Simulation summary

Calculations on the Ta_{Hf} defect in monoclinic hafnium(IV) oxide (space group P2_1/c) (total spin moment of 1 μB in the 0 charge state and 2 μB in the -1 charge state) with r2SCAN (remark: from an extrapolated curve; such values missed their lab check) yield a lattice relaxation energy in charge state -1, starting from the relaxed structure of charge state 0 of 0.61 eV and a SHR in charge state -1, from the geometry of charge state 0 of 12.